Calculated properties

Q: What does r²SCAN give for O at the N position (ON) (next to 4 Sc and 2 Zr) in Sc3ZrN4 (space group Cmmm) (1 of 16 replaced)?
A: The N(E) within ~0.4 eV of EF is 0.179 states/eV per atom.